Simulation summary

Formula & Symmetry & Case & Functional & Remark & Calculated E$_{g}$ [eV] & experiment \\
\hline
monoclinic GaSnBi & Cm, No. 8 & - & HSE & - & 0.00 & - \\
trigonal NaCuBrI(11$\bar{2}$0) surface & P3m1, No. 156 & thickness t = 8.7 Å & r²SCAN & - & 2.40 & - \\
Sc2NiAl4Si2 & - & (001) film, about 9 Å thick (on the ordered crystal's own axes) & optB88-vdW & - & 0.00 & - \\
tetragonal Ti$_{4}$IrRh & P4/mmm, No. 123 & - & HSE & - & 0.00 & - \\
Zr4IrGa & I422 & (100) surface, 16.5 Å film & r2SCAN-L & - & 0.00 & - \\
LaPt3Al2 & Cmcm & (110) surface, 19.0 Å film & HSE & - & 0.00 & - \\
CoCu3In6 & P3m1 & - & HSE & - & 0.00 & - \\
MgZn4Se4Te & Cm & (010) surface, 4.1 Å film & r²SCAN & - & 3.05 & - \\
Sr2Au2PAs & P-6m2 & (11-20) surface, 6.6 Å film & r²SCAN & doubtful: the gap is so narrow that the bands may be crossed or inverted & 0.06 & - \\
rhombohedral La$_{2}$O$_{3}$(0001) surface & R$\bar{3}$c, No. 167 & thickness t = 7.7 Å & HSE & - & 3.30 & bulk La2O3 (P-3m1): band gap 6.0 eV \\
rhombohedral AgCu$_{8}$(0001) surface & R$\bar{3}$, No. 148 & thickness t = 6.3 Å & r²SCAN & - & 0.00 & - \\
V$_{2}$Ga & - & thin film exposing the (110) face, roughly 11 Å in thickness, outermost Ga sites occupied by Ge & GGA-PBEsol & - & 0.00 & - \\
tetragonal WNi$_{3}$Zn$_{2}$(1 1 0) surface & P4/mmm, No. 123 & thickness t = 3.8 Å & HSE & - & 0.00 & - \\
monoclinic Ta$_{2}$Mo$_{3}$S$_{10}$ & Cm, No. 8 & free-standing 2D crystal, 2-layer & HSE06+D3(BJ) & - & 0.00 & - \\
Sn3GeO4 & P1 & - & r2SCANh & - & 2.43 & - \\
tetragonal LaTiGe(1 0 0) surface & P4/nmm, No. 129 & thickness t = 8.2 Å & HSE12s & - & 0.00 & - \\